Calculated properties

With transition-state theory on optB88-vdW//r2SCAN+rVV10, we obtain for the reaction C2H3O2* + H2O → AcOH + OH* at a full inhibitor layer of acetic acid (bound by AcOH + OH* → C2H3O2* + H2O; 6.7 per nm²) on amorphous HfO2 with 6.7 OH per nm² (1.19 nm² cell, gas at 10 Pa) (remark: r2SCAN+rVV10 missed its lab check on layers' densities and losses; a lower path may exist; an unconfirmed saddle; one patch of a glass that a learned potential made; the top comes before the co-reactant splits; with estimated vibrations) a kB T² d ln k/dT for the reaction from the adsorbed state at 250 °C of 1.20 eV, a log10 of the forward rate constant from the adsorbed state (s⁻¹) at 250 °C of 3.1, a common logarithm of the rate coefficient for the reverse process (per second) at 250 °C of 10.4 and a log10 γ (γ = reaction probability per collision) at 250 °C of -8.3.
Calculations on the reaction TiI4 → TiI3* + I* at a full inhibitor layer of butanethiol (bound by BuSH → C4H9S* + ½ H2; 5.6 per nm²), less one molecule per cell, on bare TiN(100) slab (1.78 nm² supercell, gas pressure 10 Pa) with transition-state theory on rev-vdW-DF2//r2SCAN+rVV10 (remark: not checked against measurements; the inhibitors move aside, over an unknown barrier; the reference layer relaxed to a lower form; with estimated vibrations) yield a kB T² d ln k/dT for the reaction from the adsorbed state at 400 °C of 1.51 eV, a log10 of the forward rate constant from the adsorbed state (s⁻¹) at 400 °C of 1.0, a common logarithm of the rate coefficient for the reverse process (per second) at 400 °C of 8.3 and a log10 of the forward rate per site in s⁻¹ at 400 °C, ignoring the reverse reaction of -9.7.